{"formula": "gas-phase dipolar dissociation e⁻ + MoO₂Cl₂(OH₂) → MoO₂Cl₂⁻ + H₂O⁺ + e⁻", "xc": "CCSD(T)//ωB97X-D3(BJ)", "remark": "not checked against measurements; some of this molecule's thresholds have a large triples correction", "thermochemical onset at 0 K [eV]": 10.34}
{"formula": "gas-phase dissociative electron attachment e⁻ + YH(OiPr)2 → Y(OiPr)2⁻ + H", "xc": "ωB97M-V//ωB97X-D3(BJ)", "remark": "not checked against measurements", "thermochemical onset at 0 K [eV]": 2.21}